DFT results

1. CaK2PbSb2 [#72]: r2SCAN+rVV10 E_form -0.7 eV/atom
2. Ga3NiSn2Y3 [#189]: r²SCAN ⟨q_Bader⟩(Y) 1.58 e, ⟨q_Bader⟩(Ni) -0.86 e, ⟨q_Bader⟩(Ga) -0.36 e, ⟨q_Bader⟩(Sn) -1.40 e
3. AcNpO6Ti [#149]: r2SCAN+U total magnetic moment per atom 0.2 Bohr magnetons per atom
4. Ba3TiMoO8 [R3m]: r2SCAN + SOC band gap Eg including spin-orbit coupling (r2SCAN) 3.13 eV
5. Cu2K6O5 [#12]: r²SCAN E_form -1.2 eV/atom
6. BaPbSnBr6 [P42nm]: r2SCAN+rVV10 E_form -1.4 eV/atom
7. Ag4Au3Ga2 [#12]: r²SCAN density of states at the Fermi level with spin-orbit coupling 0.25 per eV per atom
8. CsNaAgH3 [P21/m]: r²SCAN atomic volume 21 Å³ per atom